First-principles data

1. RbAuS [Cmcm]: r2SCAN+rVV10 B/G 2.16, v_l 2.36 km/s, transverse elastic wave velocity v_t 1.26 km/s, mean sound velocity v_m 1.41 km/s, T_D 137 K, minimum lattice thermal conductivity 0.29 W m⁻¹ K⁻¹